First-principles data

With HSE06, we obtain for the nitrogen–scandium complex (N_O–Sc_Mg) in rock-salt MgO (ground-state configuration in each charge state) (remark: the pair may not be bound; not checked against measurements) a transition level above valence band (+2/+1) of 0.42 eV, a pressure coefficient of the transition level's height above the valence band (+2/+1) of -20 meV/GPa and a pressure coefficient of the transition level's depth below the conduction band (+2/+1) of 85 meV/GPa.
With PBEsol on HSE06 geometries, we obtain for C on P's site next to a vacancy of P in zinc-blende InP [F-43m] (charge +1, spin 1/2, about Cs symmetry, nucleus: P with 4 In at 2.53 to 2.58 Å, 2.53 Å from the atom with the most spin) (remark: this charge is never the stable one; the isotropic part lacks core polarization; in a test radical the isotropic part was over 25% off the all-electron value) an isotropic ³¹P hyperfine coupling a of 19.7 MHz and an axial ³¹P hyperfine coupling b (A∥ = a + 2b) of 12.9 MHz.
With binary-encounter-Bethe (BEB) theory on G0W0 levels//ωB97X-D3(BJ), we obtain for gaseous CH3CF3 (name: 1,1,1-trifluoroethane) (remark: not checked against measurements) a total electron-impact ionization cross section at 15 eV of 0.0307 Å², a total electron-impact ionization cross section at 20 eV of 1.02 Å², a total electron-impact ionization cross section at 30 eV of 3.43 Å², a total electron-impact ionization cross section at 50 eV of 6.11 Å², a total electron-impact ionization cross section at 70 eV of 7.21 Å² and a total electron-impact ionization cross section at 100 eV of 7.68 Å².
With LAK on r²SCAN geometries, we obtain for an In atom (bonded to 5 O; 3.72 Å from the defect) at an O vacancy (charge +2; the missing O was bonded to 3 In; nearest metals In at 2.5 Å, In at 2.6 Å, In at 2.6 Å, In at 3.4 Å and In at 3.4 Å) in amorphous In-Zn-O with In:Zn = 5:1 (remark: such values missed their lab check, which had only other elements; a learned potential made the glass) a quadrupole coupling C_Q of ¹¹⁵In of -250 MHz.
Calculations on a top La atom (originally bonded to 8 Cl) carrying 1 acnac (the surface has 1 Cl fewer; acnac = 4-iminopent-2-en-2-olate) on (10-10) LaCl3 surface (A = 1.96 nm² per surface cell) with r²SCAN+rVV10 yield a Bader charge of the La atom of 2.17 e, a total Bader charge of the ligands of -0.65 e, an outward displacement of the La atom of -0.04 Å, a length of the La atom's shortest bond to the surface of 2.89 Å and a number of the La atom's remaining bonds to the surface of 7.
With rev-vdW-DF2, we obtain for the band of the S-H stretch of weakly hydrogen-bonded SH2 bonded to Zn (one mode per cell) at the reacting site after the step S-H* + HfCl4 → S-HfCl3* + HCl on H2S/zb-ZnS(110) (one molecule per top-layer Zn, 1/3 dissociated into SH and H) (A_cell = 1.2 nm²) (remark: the product may have lower forms) a harmonic wavenumber of 2315 cm-1.
With ωB97M-V/SMD//B3LYP-D4, we obtain for the intermediate in the aqueous oxidation of the Ge-Si bond of GeH2(SiH3)-SiH3 (a cluster model of SiGe) by H2O2 (4 further explicit waters, etchant at 1 mol/L, multistep oxidation; at this point: with the bond whole) a Ge-Si Wiberg bond order (bond to the leaving group) of 0.96, an intrinsic atomic orbital charge on the central Ge of 0.02 e and an intrinsic atomic orbital charge on the leaving Si of 0.53 e.
Calculations on a Ga atom (bonded to 5 O; 3.54 Å from the defect) at interstitial H (charge +1; as a hydroxyl; nearest metals Ga at 2.4 Å, Zn at 2.4 Å, Ga at 2.7 Å, Ga at 2.7 Å and Zn at 2.9 Å) in amorphous Ga-Zn-O with Ga:Zn = 1:1 with HSE06 on r²SCAN geometries (remark: such values missed their lab check; a learned potential made the glass; includes a lasting rearrangement of the glass) yield a quadrupole coupling C_Q of ⁷¹Ga of 25.2 MHz.